Computed values

PBEsol on r²SCAN+rVV10 geometries predicts that rutile-type TiO2 with 1 Al and 1 P substituted on the Ti sublattice per 16-formula-unit cell (lowest-energy configuration in the search, zero-stress geometry, symmetry P1, a ≤ b along the parent rutile axes) (remark: not checked against measurements; the rutile cell can't hold a distortion that may lower it) has a mean P Born charge Z* parallel to a of 3.90 e, a mean Born effective charge Z*_bb of P of 3.48 e, an average Born effective charge of P along the c axis of 5.05 e, a mean O Born charge Z* parallel to a of -2.72 e, a mean Born effective charge Z*_bb of O of -2.74 e and an average Born effective charge of O along the c axis of -3.35 e.